cesium rubidium cadmium bromide (CsRbCd₂Br₆) [Fm3̄m] / MACE-MPA-0 (machine-learned potential) / E_f -1.37 eV/atom
Hf₆ZrTiC₂N₆ [Pm] / PBE / E_f -1.52 eV/atom
strontium lead hafnium oxide (SrPbHf₂O₆) [I4̄2m] / WC (remark: doubtful: it includes the strain energy of another functional's geometry) / E_f -3.13 eV/atom
Hg₃Cd₂SeTe₄ [Cm] / PBE / E_f -0.29 eV/atom
Cs₂Au₂I₅Br [Fmm2] / PBE / E_f -0.88 eV/atom
MnZnPCl [R3m] / PBE+D3(BJ) (remark: not the ground state) / E_f -0.33 eV/atom
barium strontium lead oxide (BaSr₂PbO) [P4/mmm] / PBE+D3(BJ) / E_f -1.48 eV/atom
Co4HfZrGe4 [Cmmm] / MACE-MPA-0 (machine-learned potential) / E_f -0.45 eV/atom
Zn2TiSnO6 [R3] / MACE-MPA-0 (machine-learned potential) / E_f -2.07 eV/atom
BaC₂N₂S₂ [C2/c] / PBEsol / E_f -0.49 eV/atom
magnesium mercury oxide (MgHg₃O₄) [P3m1] / PBE / E_f -0.75 eV/atom
Sb₂Se₂Te [R3̄m] / PBE+D3(BJ) / E_f -0.20 eV/atom
θ-Al₂O₃ / PBE / E_f -2.97 eV/atom; vs experimental value: Al2O3 (rhombohedral, R-3c): formation enthalpy = -3.4735 eV/atom (298 K)
intermetallic CaIn₂ [P6₃/mmc] / PBEsol / E_f -0.49 eV/atom
TiVGe₂Si₂ [C2] / PBEsol / E_f -0.47 eV/atom
HfTaTe4 [P2/m] / rev-vdW-DF2 / E_f -0.54 eV/atom
TiNbCN [P4/mmm] / PBEsol (remark: doubtful: it includes the strain energy of another functional's geometry) / E_f -1.23 eV/atom
Hf₃CN₂ [I4/mmm] / PBEsol (remark: doubtful: it includes the strain energy of another functional's geometry) / E_f -1.70 eV/atom
Sc4O3Se2S [C2] / LDA (remark: doubtful: it includes the strain energy of another functional's geometry) / E_f -2.60 eV/atom
In₂Ga₂As₃Sb [Amm2] / LDA / E_f -0.18 eV/atom
TaNb2VO8 [C222] / PBEsol / E_f -2.62 eV/atom
HfMoCN [P3m1] / r²SCAN / E_f -0.70 eV/atom
Janus PtSSe [P3m1] / vdW-DF-C09 (remark: doubtful: it includes the strain energy of another functional's geometry) / E_f -0.44 eV/atom
Hg₂As₃I [C2/c] / MS2 (remark: doubtful: it includes the strain energy of another functional's geometry) / E_f -0.10 eV/atom